First-principles data

With r2SCAN with half a core hole, we obtain for an O atom (neighbours In at 2.14 Å (which has 5 O), In at 2.16 Å (5 O), In at 2.18 Å (5 O), Zn at 2.29 Å (4 O)) in a-InGaZnO₄ at a low density of 4.75 g/cm³ (quenched structure 3 without defects, reorganized into a lower-energy form, spectrum broadened by 1 eV, energy scale aligned using the measured ZnO peak) (remark: such values missed their lab check; a learned potential made the glass) an onset of the O K-edge absorption (where the cross-section reaches 0.25 Mb) of 531.45 eV, a centroid of the O K-edge absorption (over 528 to 548 eV) of 538.06 eV, a peak energy of the O K-edge absorption (1st of 3 peaks) of 534.9 eV, a peak energy of the O K-edge absorption (2nd of 3 peaks) of 539.1 eV and a peak energy of the O K-edge absorption (3rd of 3 peaks) of 541.3 eV.
With LAK with a full core hole on r2SCAN geometries, we obtain for an O atom (neighbours Zn at 1.91 Å (which has 4 O), Zn at 2.04 Å (5 O), In at 2.12 Å (6 O)) in amorphous oxide with a metal composition of In:Ga:Zn = 4:2:3 (quenched structure 4 without defects, reorganized into a lower-energy form, spectrum broadened by 1 eV, energy scale aligned using the measured ZnO peak) (remark: such values missed their lab check; a learned potential made the glass) an onset of the O K-edge absorption (where the cross-section reaches 0.25 Mb) of 531.29 eV, a centroid of the O K-edge absorption (over 528 to 548 eV) of 538.47 eV, a peak energy of the O K-edge absorption (1st of 3 peaks) of 533.8 eV, a peak energy of the O K-edge absorption (2nd of 3 peaks) of 540.3 eV and a peak energy of the O K-edge absorption (3rd of 3 peaks) of 546.7 eV.
With r2SCAN with a full core hole, we obtain for an O atom (neighbours Ga at 1.90 Å (which has 4 O), Zn at 1.92 Å (4 O), Zn at 2.03 Å (4 O), Zn at 2.09 Å (5 O)) in amorphous In-Ga-Zn oxide (In:Ga:Zn = 1:3:6) (defect-free, quenched sample 3, 1 eV broadening, energy scale calibrated to ZnO's measured peak) (remark: such values missed their lab check; a learned potential made the glass) an onset of the O K-edge absorption (where the cross-section reaches 0.25 Mb) of 532.34 eV, a centroid of the O K-edge absorption (over 528 to 548 eV) of 538.72 eV, a peak energy of the O K-edge absorption (1st of 2 peaks) of 534.3 eV and a peak energy of the O K-edge absorption (2nd of 2 peaks) of 537.5 eV.